Calculated properties

At the B3LYP-D4/C-PCM with no outer waters level, [Ru(CH₂N₅)₂(H₂O)₄](aq) (octahedral, singlet, ligand bound by 2 ring N; ligand, in any protonation state: 5-aminotetrazolate) shows a highest harmonic vibrational frequency of 3808 cm⁻¹. At the r²SCAN level, a F_P center in cubic GaP shows a Bader charge on F for defect charge state q = -2 of -0.82 e. At the PBE0-D3(BJ)/SMD//B3LYP-D4 level, joint attack of aqueous H₃PO₄ and H₃O⁺ on cluster-modeled low-k organosilicate (Si(CH₃)(OH)₂-OSiH₃) with Si-O bond rupture (with 3 extra water molecules treated explicitly, 1 mol L⁻¹ preassembled etchant, via an associative pathway) (remark: this method missed its lab check) shows a complexation free energy at 25 °C (reactant complex minus separated reactants) of 12.9 kJ/mol, a ΔG at 25 °C from the separated reactants to the first transition state (Si–O bond formation with hydrogen transfer) of 78.9 kJ/mol, a Gibbs free energy of the intermediate (adduct) relative to the separated reactants at 25 °C of 73.3 kJ/mol, a ΔG(separated reactants → TS2) for Si–O bond cleavage with transfer of hydrogen at 25 °C of 77.4 kJ/mol and a product-complex free energy at 25 °C, referenced to the free reactants of 30.6 kJ/mol. At the LDA level, ZnO with dual cation substitution by Li (25%) and Al (25%) in the layered-hexagonal (h-BN-type) phase, layers held planar (unstressed, disorder represented by a single Zn₂₄Li₁₂Al₁₂O₄₈ quasirandom cell) (remark: not checked against measurements) shows a total energy difference with respect to the wurtzite phase of 47.3 meV per formula unit.